First-principles data

- TiPd2NiSi4 (Pm): rSCAN (remark: doubtful: the average over energy may be far from the value at the Fermi level itself, and can even change the other way) DOS within ~0.4 eV of EF 0.477 states/eV per atom